DFT results

P substituting for Te in a sheet of MoSeTe (1 in 12) was studied in r2SCAN+D3(BJ) (remark: doubtful), where its VBM depth below vacuum equals 5.16 eV.
the (100) orthorhombic In$_{2}$BPAs$_{2}$ surface (space group Imm2) (slab thickness = 7.6 Å) was studied in v2-sregTM, where its VBM depth below vacuum equals 4.48 eV.
Within GGA-PBEsol, the (010) monoclinic InGa$_{2}$As$_{2}$Sb surface (space group Cm) (slab thickness = 6.3 Å) is found to have a VBM depth below vacuum of 4.89 eV.
Within SCAN+rVV10, the (11$\bar{2}$0) face of trigonal lithium barium aluminum fluoride (LiBaAlF$_{6}$) (space group P312) (slab thickness = 5.1 Å) is found to have a VBM depth below vacuum of 8.41 eV.
Within r2SCAN+D4, a substitutional arsenic impurity at the sulfur site (As$_{\mathrm{S}}$) (site 3 of 3) in a sheet of thiodithiazyl dichloride (1 out of 15) (remark: doubtful) is found to have a VBM depth below vacuum of 5.76 eV.
the (100) tetragonal silver tantalate surface (space group P4/mbm) (slab thickness = 11.0 Å) was studied in r2SCAN meta-GGA, where its VBM depth below vacuum equals 6.36 eV.
Within HSE06 hybrid DFT, the (010) monoclinic strontium metavanadate surface (space group C2/m) (slab thickness = 5.4 Å) is found to have a VBM depth below vacuum of 7.54 eV.
Within r2SCAN+SOC, the (100) orthorhombic Ga$_{5}$NAs$_{4}$ surface (space group Imm2) (slab thickness = 5.8 Å) is found to have a VBM depth below vacuum of 5.29 eV.
A sheet of CaS2O6 was studied in DFT-LDA, where its VBM depth below vacuum equals 8.33 eV.
Within GGA-PBEsol, the (010) monoclinic Bi$_{3}$AsSe$_{3}$ surface (space group P2$_{1}$/m) (slab thickness = 4.2 Å) is found to have a VBM depth below vacuum of 5.06 eV.
the (11$\bar{2}$0) rhombohedral HgZn$_{2}$S$_{2}$Se surface (space group R3m) (slab thickness = 3.9 Å) was studied in HISS, where its VBM depth below vacuum equals 6.93 eV.
The (001) face of monoclinic tungsten indium oxide (WInO$_{4}$) (space group P2$_{1}$/c) (slab thickness = 10.6 Å) was studied in GGA-PBEsol, where its VBM depth below vacuum equals 6.22 eV.
Within GGA-PBEsol, the (100) orthorhombic ordered PbS$_{0.5}$Se$_{0.5}$ surface (space group Pmn2$_{1}$) (slab thickness = 8.6 Å) is found to have a VBM depth below vacuum of 4.55 eV.
Within GGA-PBEsol, a substitutional cadmium impurity at the thallium site (Cd$_{\mathrm{Tl}}$) in a sheet of calcium thallium iodide (CaTlI$_{3}$) (1 out of 6) (remark: doubtful) is found to have a VBM depth below vacuum of 4.40 eV.
A sheet of Te2O3F2 (space group P-1) (1 layer) was studied in HSE06+D3, where its VBM depth below vacuum equals 8.17 eV.
The (110) surface of RbLiO (space group Pnma) (9.2 Å film) was studied in HSE06 hybrid DFT, where its VBM depth below vacuum equals 2.83 eV.